Calculated properties

When monoclinic La₂Si₃O₉ in C2/m, No. 12 is calculated with r2SCAN meta-GGA, the modulus of rigidity is 83.4 GPa, the elastic modulus (E) is 215 GPa, the Poisson's ratio (μ) is 0.29, the ρ is 5.35 g cm⁻³, the K is 162 GPa and the universal anisotropy index A^U is 0.39.